NO/a-SiO₂ (dried surface, strained exposed Si, 1.4 free OH nm⁻²) (undissociated, 0.69 molecules/nm²) was studied in r2SCAN+rVV10 (remark: one small patch, and a learned potential made the glass; the surface is metastable, as it has a lower form), where its Q_Bader(adsorbate), net equals 0.00 e, its adsorbate-induced shift of the vacuum level equals 0.04 eV and its unsigned net spin moment of the adsorbate by Hirshfeld population analysis equals 0.95 Bohr magnetons.
Tetrakis(dimethylamido)molybdenum adsorbed on a full inhibitor layer of acetic acid (bound by AcOH → C2H3O* + O* + ½ H2; 3.9 per nm²), less one molecule per cell, on bare Mo(110) (1.54 nm² cell, gas at 10 Pa) was studied in transition-state theory on optB88-vdW//r2SCAN+rVV10 (remark: not checked against measurements; each molecule is taken to wait as the bound ion; its electronic state is in doubt; the adsorbed precursor is ionized, so this holds only at about one per cell; with estimated vibrations), where its log10 of the equilibrium fractional coverage by the intact molecule at 250 °C, ignoring reactions equals 0.0.
The reaction RuO4 → RuO3* + O* at a full inhibitor layer of benzotriazole (bound by benzotriazole → C6H4N3* + ½ H2; 5.0 per nm²), less one molecule per cell, on clean TiN(100) (in-plane cell area 1.78 nm², pressure of the gas 10 Pa) was studied in transition-state theory on rev-vdW-DF2//r2SCAN+rVV10 (remark: not checked against measurements; from a constrained structure, not a true saddle; the rate leaves out the wait in a deeper state, so may be far too fast; the top may be a constrained point on the way into the layer; with estimated vibrations), where its lg(k_rev/s⁻¹), T = 250 °C equals -26.4 and its log10 of the probability of reaction per gas-surface collision at 250 °C equals -9.6.
Within LAK on r2SCAN geometries, an In atom (neighbours O at 2.07, 2.08, 2.15, 2.17 and 2.18 Å; nearest metal In at 3.19 Å; 4.97 Å from the defect) at an O vacancy (charge +1; the missing O was bonded to 2 In, 1 Ga and 1 Zn; nearest metals In at 2.1 Å, In at 2.2 Å, Ga at 2.4 Å, Zn at 2.5 Å and In at 3.2 Å) in a-InGaZnO₄ (remark: a learned potential made the glass; this form is never the stable one in HSE06) is found to have an atomic s spin population ρs in the PAW sphere of 0.001 electrons, a p-orbital spin population in the atom's PAW sphere of 0.000 electrons and a net spin of d character in the atom's projector augmented-wave sphere of 0.000 electrons.
Hafnium-site titanium in monoclinic HfO₂ in P2₁/c, monoclinic (charge +1, spin 1/2, about C1 symmetry, nucleus: O with 1 Ti at 2.07 Å and 2 Hf at 2.23 to 2.27 Å, with the most spin) was studied in hybrid DFT (HSE06), where its isotropic hyperfine parameter a for ¹⁷O equals -48.7 MHz, its anisotropic ¹⁷O hyperfine coupling constant b (A∥ = a + 2b) equals -122 MHz, its ¹⁷O CQ equals -13.8 MHz, its EFG asymmetry parameter η equals 0.26, its Voronoi spin population of the atom equals 0.826 electrons and its s contribution to the site's PAW-sphere spin magnetisation equals 0.012 electrons.
The reaction N-H* + Hf(NMe2)4 → N-Hf(NMe2)3* + HNMe2 (Hf(NMe2)4 = tetrakis(dimethylamido)hafnium) at a full inhibitor layer of trichloro(propyl)silane (bound by Si(nPr)Cl3 + H* → SiC3H7Cl2* + HCl; 2.6 per nm²) on amorphous Si3N4 with 4.3 NH2 and 4.3 NH per nm² (1.16 nm² cell, gas at 10 Pa) was studied in transition-state theory on rev-vdW-DF2//r2SCAN+rVV10 (remark: not checked against measurements; an unconfirmed saddle; its edge-sharing tetrahedra may be unusually reactive; one patch of a glass that a learned potential made; the slab has a lower form; with estimated vibrations), where its Arrhenius activation energy of the surface reaction starting from the adsorbed state at 250 °C equals 2.50 eV, its log k (base 10, k in s⁻¹) for the surface reaction from the adsorbed state at 250 °C equals -15.5, its lg(k_rev/s⁻¹), T = 250 °C equals 8.6 and its log10 of the probability of reaction per gas-surface collision at 250 °C equals -29.1.
c-CH₂CH₂CH₂CHCH on Ti₅Si₃(0001) with mixed Si/Ti termination was studied in rev-vdW-DF2 (remark: the program warned about an electronic state), where its shortest adsorbate-to-substrate C–Ti bond distance equals 2.11 Å, its shortest adsorbate-to-substrate H–Ti bond distance equals 2.01 Å, its intramolecular C–H bond length of the adsorbed species equals 1.14 Å and its maximum C–C bond distance in the adsorbate equals 1.56 Å.
The ligand transfer F* + HCl → Cl* + HF, which hands Cl to a top Ga atom (originally bonded to 3 F and 2 O) on F-terminated β-Ga₂O₃(010) (11.6 F/nm²) (1.37 nm² slab cell) was studied in r2SCAN+rVV10 (remark: this method missed its lab check on barriers; a higher saddle may lie on the way; the saddle covers only a later part of the step; the saddle covers only part of the step; the saddle may be that of another motion; the surface is metastable, as it has a lower form), where its barrier for the reverse step, starting from the adsorbed products equals 0.80 eV.
Within vdW-DF2, adsorption of Ru(acac)3 on bare W(110) (coverage 0.67 per nm², reacted: split into RuC10H14O4 (on W) and C5H7O2 (on W), 2 Ru-O bonds opened) (remark: the same calculation in r2SCAN+rVV10 missed its lab check; other products may be lower) is found to have a reactive adsorption energy E_ads vs. gas-phase adsorbate (more negative = stronger binding) of -3.60 eV.
ferroelectric orthorhombic (Pca2_1) Hf₀.₅Zr₀.₅O₂ with 1.56% uncompensated oxygen vacancies (per O site) ((111) film, equibiaxial strain -2%, one SQS realization, cell contents Hf₁₆Zr₁₆O₆₃) was studied in DFT (r2SCAN) (remark: not checked against measurements), where its lattice parameter a equals 5.216 Å, its b-axis lattice parameter equals 5.020 Å and its unit-cell edge c equals 5.040 Å.
the reaction Al(acac)(CH3)* → Al(CH3)* + acac* on Co(0001) (acac: acetylacetonate) was studied in harmonic transition-state theory on RPBE//rev-vdW-DF2, where its log10 of the forward rate coefficient in s⁻¹ at 200 °C equals 2.9, its log10 of the forward rate coefficient in s⁻¹ at 300 °C equals 4.7, its log10 of the forward rate coefficient in s⁻¹ at 400 °C equals 6.0 and its base-10 logarithm of the per-site reverse rate constant in s⁻¹ at 300 °C and unit coverages equals 9.3.
Aniline adsorbed on H/Ru(0001) (θ = 1 ML, fcc hollows) (in-plane cell area 1.01 nm²) was studied in transition-state theory on optB88-vdW//r2SCAN+rVV10 (remark: not checked against measurements), where its Arrhenius parameter Ea of molecular desorption at 250 °C equals 0.71 eV, its log10 of the rate coefficient for molecular desorption in s⁻¹ at 150 °C equals 8.2, its log10 of the rate coefficient for molecular desorption in s⁻¹ at 250 °C equals 9.8, its log10 of the rate coefficient for molecular desorption in s⁻¹ at 350 °C equals 10.9 and its log10 of the rate coefficient for molecular desorption in s⁻¹ at 450 °C equals 11.7.
Within PBEsol + Boltzmann transport, Si-terminated fluorite NiSi2(111) with an ordered adlayer of one H atom per primitive surface cell (termination whose next layer down is (Ni) at a depth of 0.78 Å, minimal surface unit cell) (remark: the same calculation in r2SCAN missed its lab check on pure metals; the layer's order was imposed; the layer has no moiré or disorder to scatter from) is found to have a fraction of drift momentum lost in surface scattering, 1 - p (0 if specular) of 0.503 and a one surface's contribution to (ρ − ρ0)d in a thick film of 14.26 μΩ cm nm.
An In atom (in CH3In; bonded to C, and to Ta of the surface) of reacted InMe3 (split into CH3In (on Ta) and 2 × CH3 (on Ta)) on bare, distorted (100) surface of cubic TaN (surface coverage 0.65 nm⁻²) was studied in RPBE ΔSCF on r2SCAN+rVV10 geometries (remark: its lab check passed, but had no case like this; the thin slab distorts; the surface is metastable, as it has a lower form; the slab is probably too thin, so it may be 0.4 eV off; its calibration, in a metal, may not carry over; other products may be lower), where its In 3d5/2 XPS peak position on a Fermi-referenced binding-energy scale calibrated with one measured line equals 445.06 eV.
Si-O bond breaking by acid hydrolysis (H₃O⁺, aqueous) in the Si(OH)F₂-OSiH₃ cluster model of SiO₂ (associative pathway, 3 additional explicit waters, etchant concentration 1 mol/L) was studied in ωB97M-V/C-PCM//B3LYP-D4 (remark: this method missed its lab check; probably too high, as the hydronium must stay beside the bond), where its activation free energy at 25 °C (largest rise from the reactants or any earlier minimum) equals 83.0 kJ/mol and its log10 k (Eyring, per bond, k in s⁻¹, 25 °C, 1 M etchant) equals -1.8.
The band of the bend of OH bonded to two Al (the 3rd highest in wavenumber of 3 such; one mode per cell) at the reacting site before the step O-H* + SiCl4 → O-SiCl3* + HCl on hydroxylated α-Al₂O₃(0001) (15.3 bridging OH/nm²) (1.4 nm² per periodic cell) was studied in r2SCAN+rVV10 (remark: not checked against measurements; less sure, as it couples to atoms that were held), where its IIR per cell (E ⊥ surface) equals 4.9 km/mol.
Within HSE06-D3//r2SCAN+rVV10, AlMe3 adsorbed on Si0.5Ge0.5(100)-(2×1), with one H on each dimer atom (coverage 0.82 per nm², reacted: split into AlC2H6 (on Ge) and CH3 (on Si), 1 Al-C bond opened) (remark: not checked against measurements; one random arrangement of the alloy; counts from the monomer, though the vapour can be largely dimers; other products may be lower) is found to have a reactive adsorption energy E_ads vs. gas-phase adsorbate (more negative = stronger binding) of -1.12 eV.
Within PBEsol on HSE06 geometries, the nitrogen interstitial in ordered Hf₀.₅Zr₀.₅O₂ in Pc, monoclinic (polar orthorhombic phase, Hf and Zr in alternate (001) planes, charge 0, spin 1/2, about C1 symmetry, nucleus: Zr with 7 O at 2.02 to 2.25 Å and 1 N at 2.89 Å, 2.89 Å from the atom with the most spin) (remark: the isotropic part is numerically unsure by about 3 MHz; the isotropic part lacks core polarization) is found to have an isotropic hyperfine parameter a for zirconium-91 of -6.79 MHz.
Within DFT (r2SCAN), an In atom (bonded to 6 O; 3.30 Å from the defect) at an O vacancy holding one H (charge +1; as H on metal; the missing O was bonded to 3 In and 1 Zn; nearest metals Zn at 1.6 Å, In at 2.1 Å, In at 2.6 Å, Zn at 3.0 Å and In at 3.0 Å) in a-InGaZnO (In:Ga:Zn = 5:1:3) (remark: such values missed their lab check, which had only other elements; a learned potential made the glass) is found to have a C_Q(¹¹⁵In) of -100 MHz and an EFG asymmetry parameter η of 0.84.
Within r2SCAN+rVV10//rev-vdW-DF2, Al(CH₃)Cl₂(a) → AlCl₂(a) + CH₃(a), RhAl(110), Al/Rh termination (remark: this method puts whole depositions too far uphill) is found to have a reaction energy with each species adsorbed separately of 0.04 eV.
Within r2SCAN on HSE06 geometries, Cd on Si's site in diamond cubic Si in Fd-3m (charge 0, spin 1, about C3v symmetry, nucleus: Si with 3 Si at 2.31 to 2.34 Å and 1 Cd at 2.57 Å, with the most spin, mean of 3 alike) (remark: the ground state is unsure; the isotropic part lacks core polarization) is found to have a Fermi-contact hyperfine coupling a for silicon-29 of -40.2 MHz and an axial spin-dipolar term b of the ²⁹Si A-tensor (A∥ = a_iso + 2b) of -15.6 MHz.
Within transition-state theory with Eckart tunneling on r2SCAN-D4//ωB97X-D3(BJ), the gas-phase abstraction Rh(cod)Cp + CH3 → Rh(cyclo[CH2CH2CHCHCH2CHCHCH])Cp + CH4 (cod: 1,5-cyclooctadiene) (remark: not checked against measurements) is found to have a log10 k_HPL at 100 °C (k in cm³/molecule/s) of -15.0, a log10 k_HPL at 200 °C (k in cm³/molecule/s) of -14.7, a log10 k_HPL at 300 °C (k in cm³/molecule/s) of -14.4 and a log10 k_HPL at 400 °C (k in cm³/molecule/s) of -14.2.
4H hexagonal LaScO3 (stress-free) was studied in DFT (PBEsol) (remark: not checked against measurements; the 4H hexagonal cell's phonons weren't tested), where its energy difference ΔE relative to the perovskite structure equals 562.9 meV per formula unit.
Within r2SCAN ΔSCF on r2SCAN+rVV10 geometries, an S atom (bonded to H and C, and to 2 Ru of the surface) of intact adsorbed BuSH on clean RuAl(110) (surface coverage 1.00 nm⁻²) (remark: not checked against measurements; at best metastable, as a reacted form is lower) is found to have a core-level S 2p3/2 binding-energy shift (relative to S bonded to H and C in gaseous BuSH, after adding the adsorbate-free surface's work function) of -0.17 eV, an initial-state part of the S 2p3/2 shift (relative to S bonded to H and C in gaseous BuSH, after adding the adsorbate-free surface's work function) of 3.11 eV and a final-state (screening) part of the S 2p3/2 shift (relative to S bonded to H and C in gaseous BuSH, after adding the adsorbate-free surface's work function) of -3.28 eV.
Within ωB97M-V//ωB97X-D3(BJ), the gas-phase dissociative ionization e⁻ + AlCl2(OtBu) → AlCl(OtBu) + Cl⁺ + 2 e⁻ (remark: not checked against measurements) is found to have a reaction threshold energy from thermochemistry at 0 K of 18.11 eV.
polar Pca2₁ HfO₂ with cation-site fractions of 6.25% Ba and 6.25% Mo (fully relaxed, one Hf₂₈Ba₂Mo₂O₆₄ special quasirandom structure (SQS), single-domain, x_1 along the long axis and x_3 along P, with P referenced to fluorite) was studied in DFT (r2SCAN) (remark: not checked against measurements), where its second-order elastic constant C11 equals 192 GPa, its second-order elastic constant C22 equals 300 GPa, its second-order elastic constant C33 equals 332 GPa, its second-order elastic constant C23 equals 105 GPa, its second-order elastic constant C13 equals 54 GPa and its second-order elastic constant C12 equals 69 GPa.
Within transition-state theory on HSE06-D3(BJ)//r2SCAN+rVV10, isopropoxodimethylaluminium adsorbed on OH-covered Cu₂O(100) (5.6 bridging OH per nm²), a model for native Cu oxide (in-plane cell area 1.43 nm², pressure of the gas 10 Pa) (remark: not checked against measurements; includes a rearrangement of the surface) is found to have a log10 of the equilibrium fractional coverage by the intact molecule at 250 °C, ignoring reactions of 0.0.
Within a mean-field microkinetic model on rev-vdW-DF2 (worse than guessing on published processes), thermal ALD of TaSi₂ on Si-terminated TaSi₂(101̄2) using TaI₅, SiCl₄ and H₂ in sequence (doses: 10 Pa for 2 s then 100 Pa for 10 s then 100 Pa for 10 s, with 5 s purges) (remark: this model missed its lab check; growth from the precursor alone may be false; etching; that may be false, as this functional puts deposition too far uphill; the amount may depend on the film's assumed reach) is found to have a net areal density of Si atoms added per cycle at 400 °C of -10 atoms/nm² and a net areal density of Ta atoms added per cycle at 400 °C of -5.0 atoms/nm².
Within hybrid DFT (HSE06), a •N≡Al3 center near the interface of Al₂O₃ on Al₀.₂₅Ga₀.₇₅N(0001) (in the Al₀.₂₅Ga₀.₇₅N, 1.3 Å away from interface 2 with Al₂O₃, nitrogen face (0001̄)) (remark: one site in one model; shallow levels aren't counted) is found to have an energetically favoured charge state with EF at the top of the Al₀.₂₅Ga₀.₇₅N valence band of 1 e and a favored charge state under n-type-limit conditions, EF = EC of Al₀.₂₅Ga₀.₇₅N of -1 e.
an isolated neutral Ba–Tl atom pair (zero of energy at infinitely separated atoms, lowest electronic state obtained) was studied in scalar-relativistic r2SCAN (remark: not checked against measurements), where its interatomic potential energy U(r) at r = 0.9 Å equals 597.2 eV, its interatomic potential energy U(r) at r = 1 Å equals 378.8 eV and its interatomic potential energy U(r) at r = 1.1 Å equals 244.4 eV.
N at a subsurface interstitial site of Al-terminated θ-CuAl₂(001) (most stable subsurface site within 2.15 Å of the surface, 1.4 N per nm²) was studied in r2SCAN+rVV10 on rescaled rev-vdW-DF2 geometries (remark: the same calculation in rev-vdW-DF2 missed its lab check on pure metals), where its absorption energy of N relative to NH₃(g) − 3/2 H₂(g) (negative = exothermic) equals 0.37 eV and its energy relative to adsorbed N equals 0.99 eV.
MeCHO adsorbed on diamond(100)-(2×1), with one H on each dimer atom (undissociated, 0.99 molecules/nm²) was studied in rev-vdW-DF2//r2SCAN+rVV10 (remark: not checked against measurements), where its binding energy to the surface (negative if bound) equals -0.21 eV.